Computed values

According to r2SCAN meta-GGA, rhombohedral Mg4Ni5Sn6 [No. 160] has a ΔE_f of -0.24 eV atom⁻¹. At the r2SCAN meta-GGA level, LaY3Al8 [R3m] shows an imaginary dielectric function ε_2 (interband only) at 3 eV of 16 and an imaginary dielectric function ε_2 (interband only) at 5 eV of 6.9. According to r2SCAN meta-GGA, tetragonal Hf4ZnGe [No. 124] has an average interband dielectric loss factor ε″ over the 800–2500 nm band of 32. According to r2SCAN meta-GGA, tetragonal Ag2Zn2Sn [No. 127] has an imaginary dielectric function ε_2 (interband only) at 3 eV of 7.0 and an imaginary dielectric function ε_2 (interband only) at 5 eV of 2.5. At the r2SCAN meta-GGA level, hexagonal Sc3Ni2RuGa3 [No. 189] shows a reflectance at 450 nm of 50 %, a reflectance at 550 nm of 45 %, a reflectance at 633 nm of 45 % and a reflectance at 650 nm of 45 %. At the r2SCAN meta-GGA level, Ta2IrB2 [Immm] shows a small-sphere absorption in water over the 400–700 nm range of 14 μm²/μm³ and a small-sphere absorption in water over the 700–1350 nm range of 4.3 μm²/μm³. According to HSE06 hybrid DFT, monoclinic Ca2GeO4 [No. 14] has a theoretical direct gap E_g^dir of 5.54 eV and a theoretical SOC-corrected band gap of 5.54 eV. At the r2SCAN meta-GGA level, SrIrPd2Ga4 [R-3m] shows a ΔE_f of -0.58 eV atom⁻¹.